First-principles data

Crystal & System & Theory & Work function [eV] \\
\hline
molybdenum disilicide (MoSi₂) & (001) film, about 8 Å thick, with Al for the outermost Si & rev-vdW-DF2 & 3.6 \\